Simulation summary

Calculations on C₂₆H₃₆MnN₂O₁₄ (P1̄, no. 2) with r²SCAN+rVV10 yield a principal EFG component Vzz at the N site of -8.21 ×10²¹ V/m², an EFG asymmetry (N) of 0.16, a magnitude of e²qQ/h at the N site of 4.06 MHz, a highest N NQR frequency of 3.21 MHz, a principal EFG component Vzz at the Mn site of 2.87 ×10²¹ V/m² and an EFG asymmetry (Mn) of 0.74.